{"compound": "lanthanum indium oxide La3InO6", "space_group": "Cmc21", "system": "at 300 K", "method": "r²SCAN", "percentage ratio of third-order to harmonic forces under classical thermal sampling": 18, "four-phonon scattering as a percentage of all scattering of heat-carrying phonons": 7, "percentage contribution of tunneling to thermal conductivity": 12}
{"compound": "sulvanite-type Cu3NbTe4", "system": "at 600 K", "method": "r²SCAN+rVV10", "percentage ratio of third-order to harmonic forces under classical thermal sampling": 27, "four-phonon scattering as a percentage of all scattering of heat-carrying phonons": 15, "percentage contribution of tunneling to thermal conductivity": 3}
{"compound": "calcium magnesium copper antimonide Ca3Mg2Cu2Sb4", "space_group": "P-3m1", "system": "at 600 K", "method": "r²SCAN+rVV10", "percentage ratio of third-order to harmonic forces under classical thermal sampling": 30, "four-phonon scattering as a percentage of all scattering of heat-carrying phonons": 15, "percentage contribution of tunneling to thermal conductivity": 11}
{"compound": "cobalt gallium titanium oxide CoGa2TiO6", "space_group": "R3", "system": "at 300 K", "method": "r²SCAN+U", "percentage ratio of third-order to harmonic forces under classical thermal sampling": 15, "four-phonon scattering as a percentage of all scattering of heat-carrying phonons": 6, "percentage contribution of tunneling to thermal conductivity": 7}